Simulation summary

Hf3CoRu2B3 (#38), biaxial ε_∥ = +2%, (100) plane / MACE-MPA-0 (machine-learned potential) / ΔE vs. the undeformed cell: 11.92 meV atom⁻¹ / mean biaxial stress (tension positive): 7.378 GPa
ordered In0.5Sc0.5N (#156), same cell size and shape as InAlN2 / GW (G0W0@PBE) / computed smallest direct gap: 2.743 eV
TlInZr2O6 (#38) / DFT (PBEsol) / volume: 14.4 Å³/atom
lanthanum monotelluride (LaTe) (#225), same cell size and shape as LaSe / DFT (PBE) / computed energy gap: 0.00 eV [measured: unstrained LaTe (NaCl type, Fm-3m): band gap = 0 eV (a metal, no gap)]
RuNiIrAl2 (#107) / DFT (PBEsol) / electronic density of states near the Fermi level (within about 0.2 eV): 0.974 states/eV per atom
Nb3Si (I-4), -2.25% biaxial strain in the (001) plane / AM05 / electronic density of states near the Fermi level (within about 0.4 eV): 0.716 states/eV per atom
ordered Hf0.5Ti0.5O2 (#115), under 10 GPa / DFT (PBE) / volume: 10.1 Å³/atom
Mg4HfSnO8 (#10) / PBE0@PBE / computed energy gap: 6.04 eV